Al2 As1 Ga2 N2 P1 (P1, #1), superlattice with a 2 + 2 repeat | PBEsol | D_calc: 4.313 g/cc | average nearest-neighbor distance: 2.052 Å | a-axis lattice constant: 5.903 Å | b-axis lattice constant: 6.093 Å | c-axis length: 7.008 Å | average nearest-neighbor distance for gallium atoms: 2.041 Å
face-centered cubic Pt | r2SCAN | density of electronic states g(E) within roughly 0.4 eV on either side of the Fermi level: 1.483 states/eV per atom